formula  case  theory  remark  ΔEB(Zn 1s, initial state) with respect to the pristine-film Zn average [eV]  Zn 1s binding energy shift without final-state effects, relative to the same atom in the absence of the defect [eV]
amorphous gallium-zinc oxide (1:2 Ga:Zn)  Zn atom (bonded to 4 O; 4.00 Å from the defect) at an O vacancy (charge 0; the missing O was bonded to 1 Ga and 2 Zn; nearest metals Zn at 1.3 Å, Ga at 1.6 Å, Zn at 1.7 Å, Zn at 3.4 Å and Ga at 3.5 Å)  r²SCAN  not checked against measurements; a learned potential made the glass; with the core hole its sign may differ  0.14  -0.15